DFT results

At the DFT (LDA) level, the C$_{\mathrm{N}}$ defect in marcasite-type ruthenium dinitride (25% C-doped) shows a density of states within about 0.4 eV of the Fermi level of 0.427 states/eV per atom.
At the r²SCAN+SOC level, the Te$_{\mathrm{P}}$ defect in Ni$_5$ZnP (space group P4/mmm, No. 123) (substituted fraction x = 1/4) shows a density of states within about 0.4 eV of the Fermi level of 0.860 states/eV per atom.